Simulation summary

r2SCAN gives the ordered Ta0.5Nb0.5C (11-20) surface in P-6m2 (6.0 Å film) (remark: doubtful: it includes the strain energy of another functional's geometry) a surface energy γ of 2.59 J/m².

PBEsol gives the TiGeSb (100) surface in P4/nmm (7.4 Å film) an average nearest-neighbor distance of 2.675 Å, a film thickness (nucleus to nucleus) of 5.600 Å and a minimum interatomic distance of 2.571 Å.

PW91 predicts that Fe2PtPd in Pmmm has a calculated Eg of 0.00 eV.

LDA predicts that a germanium-on-indium substitution (site 4 of 5) in In5GaP3As3 in P3m1 (1 in 20) has a cell parameter a of 4.133 Å, a c of 20.22 Å, an avg. dopant–NN distance (4 neighbors) of 2.429 Å and a per-atom volume change ΔV/V0 of -0.469 %.

r2SCAN+rVV10 gives a thin (10-11)-oriented layer of Ni3S2 (about 12 Å thick, with Ga for the outermost Ni) an electron work function of 4.36 eV.

PBE predicts that Al6As5P in Cm has a hole conductivity effective mass (directional harmonic mean) of 0.248 m_0, a shear modulus (VRH average) of 41.00 GPa, an E_VRH of 102.8 GPa, a frequency of the highest optical mode at Γ in the computed cell of 395.8 cm^-1, a Poisson's ratio νH in the Hill approximation of 0.254 and a HV (empirical estimate) of 6.191 GPa.

PBEsol predicts that the KTlBr2 (11-20) surface in P-3m1 (4.5 Å film) has a CBM depth below vacuum of 2.13 eV.

MACE-MPA-0+D3(BJ) (machine-learned potential) predicts that K4IrO4 in I4/m has a K0 of 37 GPa.

rev-vdW-DF2 predicts that a germanium-on-silicon substitution in YRu2Si2 in I4/mmm (1 in 10) has an average DOS within approximately ±0.4 eV of the Fermi level of 0.498 states/eV per atom.

BLYP gives the (0001) surface of LuAl3 in P63/mmc (6.9 Å film) (remark: doubtful) an average DOS within approximately ±0.2 eV of the Fermi level of 0.482 states/eV per atom.

PBE gives TaMoN in P4/nmm an average DOS within approximately ±0.4 eV of the Fermi level of 0.280 states/eV per atom.

PBE gives Al6GaBAs8 in P3m1 a volume of 22.4 A^3/atom.

MACE-MPA-0 (machine-learned potential) gives Sc3TaO7 in C2221 a volume of 12.0 A^3/atom.

mBJ gives SiGe3As4O2 in P1 a hole conductivity effective mass (directional harmonic mean) of 0.546 m_0.

LDA predicts that a 2D slab of C in R-3m (2 layers) has a cleavage energy Ecl of 0.64 J/m².

HSEsol predicts that a 2D slab of ordered GaTe0.25Se0.75 in P2/m (2 layers) has a CBM depth below vacuum of 4.01 eV.

HSEsol predicts that the InSc2BN4 (010) surface in Cm (5.2 Å film) (remark: doubtful: the cells may differ in a second way, such as a distortion that only some of them made, so their differences needn't come from the stated change) has a VBM depth below vacuum of 4.57 eV.

HSE06@PBE gives the Ge2N2O (010) surface in Cmc2_1 (11.7 Å film) a calculated lowest direct band-gap energy E_dir of 2.883 eV.

r2SCAN predicts that a neutral native silicon interstitial in GeSiCSn in P3m1 (32-atom cell) has a largest atomic shift in the host crystal of 1.448 Å.

PBE+D3 predicts that a selenium-on-chlorine substitution (9-fold site) in ordered Ba0.5Sr0.5FCl in Imma (1 in 8) has a total spin moment ms of the cell of 1 μB and a maximum local spin moment of 0.914 μB.

LDA predicts that a (001)-oriented surface of karrooite (MgTi2O5) (9.9 Å film) has a surface energy γ of 1.55 J/m².

RPBE gives the Hf2RuNi (110) surface in P4/mmm (9.1 Å film) (remark: doubtful: it includes the strain energy of another functional's geometry) a surface energy γ of 1.61 J/m².

LDA gives SnGeO4 in Cmmm a frequency of the highest optical mode at Γ in the computed cell of 797.4 cm^-1.

PBEsol gives a thin (0001)-oriented layer of Co (about 10 Å thick, with Cu for the outermost Co) an average DOS within approximately ±0.2 eV of the Fermi level of 0.806 states/eV per atom, a degree of spin polarisation around EF of -57.55 % and a maximum local spin moment of 1.647 μB.

PBE+U predicts that the NaCrS2 (11-20) surface in P-3m1 (7.0 Å film) (remark: doubtful: it includes the strain energy of another functional's geometry) has a surface energy γ of 0.82 J/m².

PBE predicts that a germanium-on-tin substitution in rocksalt SnTe (1 in 16) (remark: doubtful: the cells may differ in a second way, such as a distortion that only some of them made, so their differences needn't come from the stated change) has a calculated electronic gap between occupied and empty levels of 0.193 eV and a calculated largest spacing between adjacent energy levels near the Fermi level of 0.282 eV. As measured, undoped SnTe (NaCl type, Fm-3m) has a band gap of 0.18 eV (at L).

PBE predicts that Ni2AuIn2 in P3m1 has an average DOS within approximately ±0.2 eV of the Fermi level of 0.526 states/eV per atom.

SevenNet-l3i5+D3(BJ) (machine-learned potential) predicts that a neutral zinc vacancy defect (site 2 of 2) in CdZn2S3 in R3 (24-atom cell, from the pure elements) has a defect formation energy of 3.73 eV.

PBEsol predicts that a neutral oxygen vacancy defect (site 3 of 4) in Li4SiO4 in P-1 (54-atom cell, from the pure elements) (remark: doubtful: it includes the strain energy of another functional's geometry) has a defect formation energy of 6.15 eV.

AM05 gives a sheet of W2MoS6 in Cm (1 layer) a calculated lowest direct band-gap energy E_dir of 1.702 eV.

HSE06@PBE gives a 2D slab of WSeTe in P-3m1 (3 layers) a calculated Eg of 1.17 eV.

HSE06@PBE predicts that the cubic GaP (110) surface (7.7 Å film) has a CBM depth below vacuum of 3.93 eV. In the lab, it shows an electron affinity of 3.45 eV (single crystal, (110) face, cleaved surface, approximate preliminary value, photoemission).